First-principles data

| crystal | space group | functional | result |
|---|---|---|---|
| W7Cr | R-3m, no. 166 | r²SCAN | electronic DOS at the Fermi energy 0.42 per eV per atom |
| Ti2NiPdCu2Ga2 | P-4m2, no. 115 | r²SCAN | main component V_zz of the EFG tensor at Ti 0.49 ×10²¹ V/m²; EFG asymmetry (Ti) 0.71; Ti quadrupolar coupling constant C_Q (absolute value) 2.92 MHz; maximum titanium nuclear quadrupole resonance (NQR) frequency 0.593 MHz; main component V_zz of the EFG tensor at Ni 0.35 ×10²¹ V/m²; EFG asymmetry (Ni) 0.00 |
| AgZr(BO3)2 | C2/c, no. 15 | r²SCAN | Ag 4d orbital occupancy per atom 9.5; Ag 4d-band center vs. VBM (occupied states) -2.67 eV; Zr 4d orbital occupancy per atom 1.7; Zr 4d-band center vs. VBM (occupied states) -4.44 eV; B 2p orbital occupancy per atom 1.0; B 2p-band center vs. VBM (occupied states) -5.08 eV |
| Rb3AsCl7 | P4/mbm, no. 127 | r2SCAN+rVV10 | average Bader volume of Rb 28.7 Å³; average Bader volume of As 11.6 Å³; average Bader volume of Cl 32.1 Å³ |
| V4O3F9 | P1, no. 1 | r2SCAN+U | saturation magnetisation μ_0M_s 0.17 T |
| Ca2Ni3RhP4 | P-4m2, no. 115 | r²SCAN | d ln μ/d ln V of the magnetic moment μ 4.62; hydrostatic bulk modulus 129 GPa |
| CaFe2PN | Cmcm, no. 63 | r²SCAN | average Bader charge of Ca 1.44 e; average Bader charge of Fe 0.64 e; average Bader charge of P -1.18 e; average Bader charge of N -1.55 e |
| Sc4RuCu3 | P4/mmm, no. 123 | r²SCAN | average Bader charge of Sc 1.49 e; average Bader charge of Ru -1.76 e; average Bader charge of Cu -1.40 e |